Simulation summary

Q: What does PBEsol ΔSCF on r2SCAN+rVV10 geometries give for a surface Ir atom (bonded to O and 9 Ir, and to I of the adsorbate; 1.2 Å below the adsorbate-free surface's top heavy atom; one of 2 alike) beside reacted SiH2I2 (split into HISi (on Ir and O), OH (with O from the slab, with no bond to the surface) and I (on Ir)) on p(2×2)-O/Ir(111) (0.25 ML, fcc hollow) (adsorbed at an areal density of 0.98/nm²) (remark: its lab check passed, but had no case like this; other products may be lower)?
A: The core-level Ir 4f7/2 binding energy (from the Fermi level, calibrated to one measured line) is 60.67 eV and the core-level Ir 4f7/2 binding-energy shift (relative to the substrate's own line) is -0.14 eV.